1. aqueous oxidation of the Si-Si bond of SiH3-SiH3 (a cluster model of silicon) by H2O2 with F⁻, nonconcerted oxidation, 3 additional explicit H₂O, 1 M preformed etchant complex: LC-ωPBE-D3(BJ)/SMD//B3LYP-D4 (remark: this method missed its lab check) Gibbs energy of the reactant complex relative to the separated reactants (25 °C) 22.9 kJ/mol, Gibbs energy of the first transition state relative to the separated reactants (Si-O forms and 2 H transfers, 25 °C) 72.0 kJ/mol, Gibbs energy of the intermediate relative to the separated reactants (adduct, 25 °C) 72.8 kJ/mol, Gibbs energy of the second transition state relative to the separated reactants (Si-O forms, Si-Si breaks, O-O breaks and H transfer, 25 °C) 124.9 kJ/mol, Gibbs energy of the product complex relative to the separated reactants (25 °C) -475.3 kJ/mol
2. HF-assisted hydrolysis of the Si–N bond in the silicon nitride cluster model SiF3-N(SiH3)2 in aqueous solution, plus 3 explicit H2O, etchant conc. 1 M, proceeding associatively: ωB97M-V/SMD//B3LYP-D4 (remark: this method missed its lab check) Gibbs energy of the reactant complex relative to the separated reactants (25 °C) 29.6 kJ/mol, Gibbs energy of the first transition state relative to the separated reactants (Si-F forms and H transfer, 25 °C) 31.6 kJ/mol, Gibbs energy of the first intermediate relative to the separated reactants (adduct, 25 °C) -8.9 kJ/mol, Gibbs energy of the second transition state relative to the separated reactants (H transfer, 25 °C) 21.4 kJ/mol, Gibbs energy of the second intermediate relative to the separated reactants (adduct, 25 °C) 6.3 kJ/mol, Gibbs energy of the third transition state relative to the separated reactants (Si-O forms, 25 °C) 13.1 kJ/mol
3. the aqueous cleavage of the Ge-O bond of Ge(OGeH3)(OH)2-OGeH3 (a cluster model of GeO2) by HCl, 3 further explicit waters, etchant at 1 mol/L, its parts already together, associative path: ωB97M-V/SMD//B3LYP-D4 (remark: this method missed its lab check) Gibbs energy of the reactant complex relative to the separated reactants (25 °C) 8.1 kJ/mol, Gibbs energy of the first transition state relative to the separated reactants (Ge-Cl forms and H transfer, 25 °C) 16.9 kJ/mol, Gibbs energy of the intermediate relative to the separated reactants (adduct, 25 °C) 9.9 kJ/mol, Gibbs energy of the second transition state relative to the separated reactants (Ge-O breaks, 25 °C) 19.6 kJ/mol, Gibbs energy of the product complex relative to the separated reactants (25 °C) 11.5 kJ/mol
4. cleavage of the Si–O bond by HF in water for the SiF3-OSi(OH)2F cluster model of SiO2, plus 3 explicit H2O, etchant conc. 1 M, proceeding associatively: LC-ωPBE-D3(BJ)/SMD//B3LYP-D4 (remark: this method missed its lab check) Gibbs energy of the reactant complex relative to the separated reactants (25 °C) 19.0 kJ/mol, Gibbs energy of the first transition state relative to the separated reactants (Si-F forms and H transfer, 25 °C) 24.0 kJ/mol, Gibbs energy of the first intermediate relative to the separated reactants (adduct, 25 °C) -6.5 kJ/mol, Gibbs energy of the second transition state relative to the separated reactants (Si-O forms and H transfer, 25 °C) 12.3 kJ/mol, Gibbs energy of the second intermediate relative to the separated reactants (adduct, 25 °C) 5.8 kJ/mol, Gibbs energy of the third intermediate relative to the separated reactants (adduct, 25 °C) -2.6 kJ/mol
5. the aqueous cleavage of the Si-O bond of Si(OH)3-OSiH3 (a cluster model of SiO2) by HF with acetic acid, 3 further explicit waters, etchant at 1 mol/L, its parts already together, associative path: PBE0-D3(BJ)/SMD//B3LYP-D4 (remark: this method missed its lab check) Gibbs energy of the reactant complex relative to the separated reactants (25 °C) 12.7 kJ/mol, Gibbs energy of the first transition state relative to the separated reactants (Si-F forms, 25 °C) 45.6 kJ/mol, Gibbs energy of the first intermediate relative to the separated reactants (adduct, 25 °C) 37.4 kJ/mol, Gibbs energy of the third transition state relative to the separated reactants (2 H transfers, 25 °C) 43.9 kJ/mol, Gibbs energy of the third intermediate relative to the separated reactants (adduct, 25 °C) 42.1 kJ/mol, Gibbs energy of the product complex relative to the separated reactants (25 °C) 3.9 kJ/mol
6. acid hydrolysis of the Si–C bond in Si(OH)3-CH2SiH3 (a cluster model of SiC or SiCO) by H3O⁺ in aqueous solution, 6 more waters included explicitly, 1 mol dm⁻³ etchant, proceeds directly with no adduct: PBE0-D3(BJ)/SMD//B3LYP-D4 (remark: this method missed its lab check; probably too high, as the hydronium must stay beside the bond) Gibbs energy of the reactant complex relative to the separated reactants (25 °C) 14.7 kJ/mol, Gibbs energy of the first transition state relative to the separated reactants (H transfer, 25 °C) 148.1 kJ/mol, Gibbs energy of the intermediate relative to the separated reactants (with the bond whole, 25 °C) 139.3 kJ/mol, Gibbs energy of the second transition state relative to the separated reactants (Si-O forms and Si-C breaks, 25 °C) 147.0 kJ/mol, Gibbs energy of the product complex relative to the separated reactants (25 °C) -45.3 kJ/mol
7. aqueous oxidation of the Si-H bond of Si(BH3⁻)(SiH3)(OH)-H (a cluster model of silicon with boron) by peracetic acid, one-step oxidation pathway at c_etchant = 1 M, model with 3 additional explicit H₂O: r²SCAN-D4/SMD//B3LYP-D4 (remark: this method missed its lab check) Gibbs energy of the reactant complex relative to the separated reactants (25 °C) 17.6 kJ/mol, Gibbs energy of the transition state relative to the separated reactants (Si-O forms, H-O forms, Si-H breaks and O-O breaks, 25 °C) 45.9 kJ/mol, Gibbs energy of the product complex relative to the separated reactants (25 °C) -419.3 kJ/mol
8. the aqueous cleavage of the Ga-P bond of Ga(OH)2(H2O)-PH2 (a cluster model of GaP) by OH⁻, 6 further explicit waters, etchant at 1 mol/L, hydrolysis: r²SCAN-D4/SMD//B3LYP-D4 (remark: this method missed its lab check; includes the metal's uptake of water; the metal may hold too few waters) Gibbs energy of the reactant complex relative to the separated reactants (25 °C) -62.7 kJ/mol, Gibbs energy of the first transition state relative to the separated reactants (Ga-P breaks, 25 °C) 20.1 kJ/mol, Gibbs energy of the intermediate relative to the separated reactants (with the bond broken and no new group other than water on the metal, 25 °C) 10.0 kJ/mol, Gibbs energy of the product complex relative to the separated reactants (25 °C) -63.2 kJ/mol
9. aqueous cleavage of the Si-O bond of Si(OH)2-O in the ring Si(OH)2O(Si(OH)2O)2 (a cluster model of strained SiO2) by water, 3 additional explicit water molecules, pure water, associative mechanism: LC-ωPBE-D3(BJ)/SMD//B3LYP-D4 (remark: this method missed its lab check) Gibbs energy of the reactant complex relative to the separated reactants (25 °C) -1.8 kJ/mol, Gibbs energy of the intermediate relative to the separated reactants (adduct, 25 °C) 72.4 kJ/mol, Gibbs energy of the second transition state relative to the separated reactants (Si-O breaks and H transfer, 25 °C) 80.8 kJ/mol, Gibbs energy of the product complex relative to the separated reactants (25 °C) 8.2 kJ/mol
10. the aqueous cleavage of the Si-Sb bond of SiH2(OH)-SbH2 (a cluster model of antimony-doped silicon) by HF2⁻, 3 further explicit waters, etchant at 1 mol/L, associative path: PBE0-D3(BJ)/SMD//B3LYP-D4 (remark: this method missed its lab check) Gibbs energy of the reactant complex relative to the separated reactants (25 °C) 15.2 kJ/mol, Gibbs energy of the first intermediate relative to the separated reactants (adduct, 25 °C) 34.8 kJ/mol, Gibbs energy of the second intermediate relative to the separated reactants (with the bond broken and a new group on the center, 25 °C) 18.4 kJ/mol, Gibbs energy of the third transition state relative to the separated reactants (H transfer, 25 °C) 30.8 kJ/mol, Gibbs energy of the product complex relative to the separated reactants (25 °C) -56.0 kJ/mol
11. the aqueous cleavage of the Si-O bond of SiH3-OSiH3 (a cluster model of hydrogen silsesquioxane) by HF2⁻, 3 further explicit waters, etchant at 1 mol/L, associative path: LC-ωPBE-D3(BJ)/SMD//B3LYP-D4 (remark: this method missed its lab check) Gibbs energy of the reactant complex relative to the separated reactants (25 °C) 35.1 kJ/mol, Gibbs energy of the first transition state relative to the separated reactants (Si-F forms and 2 H transfers, 25 °C) 64.2 kJ/mol, Gibbs energy of the intermediate relative to the separated reactants (adduct, 25 °C) 36.1 kJ/mol, Gibbs energy of the second transition state relative to the separated reactants (Si-O breaks and 2 H transfers, 25 °C) 44.6 kJ/mol, Gibbs energy of the product complex relative to the separated reactants (25 °C) 11.9 kJ/mol
12. wet-etch reaction in which aqueous OH⁻ breaks the Si-Si bond of silicon modeled as a Si(OH)3-SiH3 cluster, no further explicit waters, etchant at 1 mol/L, associative path: DLPNO-CCSD(T)/CBS//B3LYP-D4 plus ωB97M-V/SMD solvation (remark: this method missed its lab check; with so few waters the separated reactants lie too high, so the etchant seems too reactive) Gibbs energy of the reactant complex relative to the separated reactants (25 °C) -56.9 kJ/mol, Gibbs energy of the first transition state relative to the separated reactants (Si-O forms, 25 °C) 0.7 kJ/mol, Gibbs energy of the first intermediate relative to the separated reactants (adduct, 25 °C) -36.7 kJ/mol, Gibbs energy of the second intermediate relative to the separated reactants (with the bond broken and a new group on the center, 25 °C) -74.1 kJ/mol, Gibbs energy of the third transition state relative to the separated reactants (H transfer, 25 °C) -63.2 kJ/mol, Gibbs energy of the product complex relative to the separated reactants (25 °C) -148.0 kJ/mol